* amorphous InGaZnO_x (In/Ga/Zn molar ratio 1/4/1), O atom (bonded to 1 Ga and 2 Zn; 3.67 Å from the defect) at interstitial H (charge +1; as a hydroxyl; nearest metals Ga at 2.5 Å, In at 2.7 Å, Ga at 2.8 Å, In at 3.1 Å and Ga at 3.2 Å): LAK on r²SCAN geometries (remark: such values missed their lab check; a learned potential made the glass) ¹⁷O QCC (C_Q) 5.00 MHz